Calculated properties

ordered Sn0.25Ge0.75 in No. 115 was studied in DFT-PBE, where its K0 equals 51 GPa.